{"compound": "corundum (aluminum(III) oxide)", "system": "pair made of a Zn substitutional on Al and a Zn substitutional on Al, charge +1, spin 3/2, about C1 symmetry, nucleus: Zn with 6 O at 1.92 to 2.08 Å, part of the defect, 1.99 Å from the atom with the most spin", "method": "DFT-HSE06", "remark": "the ground state is unsure; the isotropic part lacks core polarization", "principal ⁶⁷Zn hyperfine value (smallest in size) [MHz]": -29.4, "principal ⁶⁷Zn hyperfine value (middle in size) [MHz]": -30.6, "principal ⁶⁷Zn hyperfine value (largest in size) [MHz]": -42.8}
{"compound": "H interstitial close to the Ge(001)/GeO2 interface", "system": "0.1 Å into the Ge from interface 2, bonded to 1 O at charge +1, bonded to 1 O at charge -1", "method": "DFT-HSE06", "remark": "one site in one model; the H stays a proton, with its electrons on the stack's own atoms; this method missed its lab check", "effective correlation energy U (charge 0) [eV]": -0.77}
{"compound": "amorphous In-Ga-Zn oxide (In:Ga:Zn = 2:3:1)", "system": "Ga atom (bonded to 5 O; 3.65 Å from the defect) at interstitial H (charge +1; as a hydroxyl; nearest metals Ga at 2.5 Å, Zn at 2.6 Å, Zn at 2.8 Å, In at 2.9 Å and In at 2.9 Å)", "method": "LAK on r2SCAN geometries", "remark": "such values missed their lab check; a learned potential made the glass", "quadrupole coupling C_Q of ⁷¹Ga [MHz]": -10.9}
{"compound": "TiC", "space_group": "Fm-3m", "system": "O migration by the interstitial mechanism, at rest O takes a site of C and pushes that atom out", "method": "r2SCAN+rVV10 + harmonic transition-state theory on rescaled r2SCAN geometries and vibrations", "remark": "not checked against measurements; a lower path may have been missed; most of the impurity would be trapped at vacancies, so a measured diffusivity would be lower", "log10 of the diffusivity in m²/s (100 °C)": -65.6, "log10 of the diffusivity in m²/s (400 °C)": -39.8, "log10 of the diffusivity in m²/s (800 °C)": -27.9, "activation energy of diffusion (Arrhenius slope at 400 °C) [eV]": 4.28, "log10 of the diffusion prefactor D0 in m²/s (400 °C)": -7.8}
{"compound": "cubic boron monoarsenide", "space_group": "F-43m, no. 216", "system": "In substituting for B at the B core of a 90° Shockley partial, Burgers vector 1/6⟨112⟩, line along ⟨110⟩, glide plane (111), core structure: glide set, with the double-period reconstruction, one defect per 13.5 Å of line", "method": "HSE06 on r2SCAN geometries", "remark": "the same calculation in r2SCAN missed its lab check in Si", "binding energy to the dislocation (positive if they attract, charge 0) [eV]": 1.49}
{"compound": "the reaction CH3OH* → CH3O* + H* on Ru(10-15) precovered with 1.8 acac per nm²", "system": "1.69 nm² cell, acac: acetylacetonate", "method": "r2SCAN+rVV10//rev-vdW-DF2", "remark": "not checked against measurements", "reaction energy (each species adsorbed separately) [eV]": -0.65}
{"compound": "ZrO2 (polar orthorhombic Pca2₁) doped with Sc on 12.5% of the cation sublattice and charge-balanced by vacancies on 3.12% of O sites", "system": "ε_biax = 0%, (111) film, one Zr28Sc4O62 SQS, monodomain, axes: 1 long, 3 along P (P = 0 in fluorite)", "method": "r2SCAN+rVV10", "remark": "not checked against measurements; the polar phase is strongly distorted; functionals disagree widely", "piezoelectric constant e33 [C/m²]": -0.13}
{"compound": "non-crystalline In-Ga oxide of metal composition In:Ga = 1:5", "system": "O atom (bonded to 1 In and 2 Ga; 3.36 Å from the defect) at interstitial H (charge -1; as a hydroxyl; nearest metals Ga at 2.5 Å, Ga at 2.5 Å, Ga at 2.6 Å, Ga at 2.6 Å and Ga at 2.9 Å)", "method": "LAK on r2SCAN geometries", "remark": "such values missed their lab check; a learned potential made the glass; metals trap two of the electrons, and in HSE06 such forms are almost never as stable as charge +1; includes a lasting rearrangement of the glass", "quadrupole coupling C_Q of ¹⁷O [MHz]": 4.62}
{"compound": "a bilayer of α-In2Se3-type Al2Se3 (fourfold side down) on α-In2Se3-type Al2Se3 (fourfold side up) midway between AcBbA BaAcB and AcBbA CbBaC stacking", "system": "sites lettered from the bottom, anions in capitals", "method": "r2SCAN+rVV10", "remark": "not checked against measurements", "energy relative to AcBbA BaAcB stacking [meV per unit cell]": 12.65, "interlayer spacing between the facing atomic planes [Å]": 3.502}
{"compound": "hexagonal zirconium", "space_group": "P6_3/mmc, no. 194", "system": "substitutional Pd atom", "method": "DFT-r2SCAN", "magnetic moment of Pd [μB]": 0, "relaxation volume [Å³]": -12.0, "shortest Pd-Zr distance [Å]": 3.10}
{"compound": "HfF4(100)", "system": "reaction Hf(N2H4)* + 4 F* → Hf vacancy + HfF4(N2H4)(g) at a top Hf atom (originally bonded to 6 F), 1.52 nm² cell", "method": "rev-vdW-DF2//r2SCAN+rVV10", "remark": "not checked against measurements", "desorption energy of the etch product [eV]": 3.46}
{"compound": "α-cristobalite SiO2(101) surface with 4.9 single silanol groups per nm²", "system": "band of the antisymmetric C-H stretch of CH2 bonded to two C (2 modes per cell) at the reacting site after the step O-H* + Ir(MeCp)(chd) → O-Ir(chd)* + MeCpH (chd = 1,3-cyclohexadiene), 1.6 nm² surface cell", "method": "r2SCAN+rVV10", "remark": "such values missed their lab check in r2SCAN+rVV10; the product may have lower forms", "harmonic wavenumber (intensity-weighted mean) [cm-1]": 3071, "anharmonic wavenumber (Morse estimate) [cm-1]": 2940, "harmonic wavenumber with D in place of H [cm-1]": 2271}